Simulation summary

When V_O near the a-Al2O3/1L-MoS2 interface (2.1 Å into the amorphous Al2O3 from interface 1, total charge 0, reaction: the O vacancy + H2 → 2 H on its cations) is calculated with HSE06+D3(BJ) (remark: one path at one site in one model; may include a change elsewhere in the stack; not checked against measurements), the ΔE_IS vs. neutral site + H2(g) is 0.25 eV, the E_TS − E(site⁰) − E(H2, gas) is 0.80 eV and the energy change from the isolated neutral site and gaseous H2 to the final state is -0.73 eV.

We ran r2SCAN+rVV10 on a regular Ge-O bond near the Al2O3/Ge(001) interface (0.1 Å into the amorphous Al2O3 from interface 1, the upper (001) face of Ge against Al2O3, total charge 0, reaction: Ge-O + H2 → Ge-H + H-O) (remark: one path at one site in one model; not checked against measurements) and found that its ΔE_IS vs. neutral site + H2(g) is -0.02 eV, its E_TS − E(site⁰) − E(H2, gas) is 0.76 eV and its energy change from the isolated neutral site and gaseous H2 to the final state is 0.20 eV.

We ran HSE on O-vacancy defect near the interface between HfSiO4 and Si(001) (7.1 Å into the amorphous HfSiO4 from interface 1, the upper (001) face of Si against HfSiO4, total charge 0, reaction: the O vacancy + H2 → 2 H on its cations) (remark: one path at one site in one model; not checked against measurements) and found that its ΔE_IS vs. neutral site + H2(g) is -0.16 eV, its E_TS − E(site⁰) − E(H2, gas) is 0.52 eV and its energy change from the isolated neutral site and gaseous H2 to the final state is -0.63 eV.